First-principles data

We ran MGGAC on a neutral O vacancy (site 1 of 3) in HfSi2O6 [C2/c] (36-atom cell) and found that its theoretical widest band gap in the vicinity of the Fermi level is 4.118 eV and its theoretical energy gap between occupied and unoccupied states is 4.118 eV.
When In5Al3P3As5 [Pm, monoclinic] is calculated with HSE12s, the theoretical widest band gap in the vicinity of the Fermi level is 1.589 eV and the theoretical energy gap between occupied and unoccupied states is 1.589 eV.